Simulation summary

crystal  space group  system  functional  result
Ag3NbS2Se2  Cmm2  Mo_Nb, site fraction 1/4  r2SCAN  unit cell dimension a 8.462 Å; b 8.878 Å; c-axis lattice parameter 6.086 Å; mean dopant-site bond length (CN = 4) 2.374 Å; volume change per atom 0.055 %
alpha-CdP2  -  Ti_Cd, site fraction 1/8  LDA  total spin magnetic moment of the cell 2 μB; highest spin moment of any atom 1.115 μB
Ag3SnSr2Zn4  P-4m2  neutral V_Ag (4-fold site), 30 atoms per supercell  HSE06  density of electronic states g(E) within roughly 0.4 eV on either side of the Fermi level 0.377 states/eV per atom
SrInClBr2  P21/m  -  HSE06  computed smallest valence-to-conduction band gap at the same k-point 3.767 eV
Zr5Te4  I4/m  Ru substituting for Zr (12-fold site), 1 in 15  r2SCAN  substitutional energy 1.14 eV
NbMnAu2  P4/mmm  neutral Nb interstitial, 32-atom cell  r2SCAN  density of electronic states g(E) within roughly 0.4 eV on either side of the Fermi level 0.619 states/eV per atom; spin polarization near EF -2.31 %; total spin magnetic moment of the cell 2.473 μB; highest spin moment of any atom 4.017 μB
AsBaO6V(11-20) surface  P312  film 10.0 angstroms in thickness  HSE06  ionisation energy 8.40 eV
AgGa2Se4  P-42m  Li_Ag, site fraction 1/4  r2SCAN+rVV10  substitutional energy -1.83 eV
HfTe4(110) surface  P4/mcc  film 18.4 angstroms in thickness  PET-OMat-S (machine-learned potential)  surface formation energy 0.14 J/m2
Hf2Zr3Se7Te3  P1  As substituting for Se (site 4 of 7), 1 in 14  r2SCAN+D3(BJ)  density of electronic states g(E) within roughly 0.4 eV on either side of the Fermi level 0.155 states/eV per atom
ZnSb2  P21/c  (001) surface, 12.9 Å film  HSE06  computed smallest valence-to-conduction band gap at the same k-point 1.144 eV
Si3Y4Zr  P-31m  Nb_Zr, site fraction 1/4  SevenNet-0 (machine-learned potential)  substitutional energy 0.76 eV
Ga3AlPAs3  P3m1  (11-20) surface, 7.9 Å film  PBEsol  ionisation energy 5.37 eV
Cu2La  -  (110)-cut slab, approx. thickness 13 Å, Ge instead of the outermost Cu  HSE06  computed band gap Eg 0.00 eV
HgS3Se2Zn4(100) surface  Imm2  film 7.9 angstroms in thickness  HISS+SOC  ionisation energy 6.59 eV
Zr6IrSb2  P31m  neutral Sb-on-Zr antisite (14-fold site), 27-atom cell  HISS  density of electronic states g(E) within roughly 0.4 eV on either side of the Fermi level 0.493 states/eV per atom
Sn2GeSiO8  P2/m  -  r2SCAN  average high-frequency dielectric constant 3.933; direction-averaged n(0) 1.983
BMn2  I4/mcm  -  r2SCAN  density of electronic states g(E) within roughly 0.2 eV on either side of the Fermi level 0.772 states/eV per atom
SrMgAg  Pnma  -  r2SCAN  volume per atom 27.8 A^3/atom
ScZn2Zr(110) surface  Fm-3m  film 11.6 angstroms in thickness  OFR2  density of electronic states g(E) within roughly 0.2 eV on either side of the Fermi level 0.906 states/eV per atom
Hf3In4  P4/mbm  (110) surface, 14.3 Å film  PBEsol  WF 4.17 eV
CrMo2N4W  P3m1  Sn_Cr (site 1 of 2), with 25% tin  r2SCAN  density of electronic states g(E) within roughly 0.4 eV on either side of the Fermi level 0.374 states/eV per atom; spin polarization near EF 12.32 %; total spin magnetic moment of the cell 7.208 μB; highest spin moment of any atom 2.663 μB
Cl2NbSe2  P-1  2D slab, 2 monolayers  GLLB-SC  computed band gap Eg 2.06 eV
GaPt2Y2  P4/mbm  -  PET-OMAD-S (machine-learned potential)  maximum zone-centre vibrational frequency of the computational cell 210.7 1/cm